Q: What does HSE06+D3(BJ) give for TaPtS3Se in Pm?
A: The density of states within about 0.4 eV of the Fermi level is 0.217 states/eV per atom.

Q: What does HISS give for Fe6BGe2 in P-62m (remark: doubtful: the cell isn't fully relaxed)?
A: The net moment is 1.86 μB/atom.

Q: What does GGA-PBEsol give for MgCu5 intermetallic in P6/mmm?
A: The phonon-limited resistivity at 300 K is 6.3 μΩ cm.

Q: What does LMBJ give for TiSi3C4 in P3m1?
A: The mean electron mass is 0.82 m_e.